Calculated properties

According to r2SCAN shifted to the HSE06 gap, Cs3(SeO4)F [I4/mcm] has an optical absorption edge at 1 μm⁻¹ (direct transitions only) of 7.05 eV, a calculated excess of the optical onset over the energy gap of 0.83 eV, an optical absorption edge at 10 μm⁻¹ (direct transitions only) of 7.55 eV, an α_dir(589 nm) of 0.00 per μm and an ideal solar cell efficiency for a 0.5 μm thick absorber with direct absorption only of 0.0 %.
At the r2SCAN+rVV10 level, C2H3N3O5SZn2 [Pnma] shows a stiffness matrix element C11 of 66.2 GPa, a stiffness matrix element C12 of 31.7 GPa, a stiffness matrix element C13 of 43.0 GPa, a stiffness matrix element C22 of 109 GPa, a stiffness matrix element C23 of 49.6 GPa and a stiffness matrix element C33 of 105 GPa.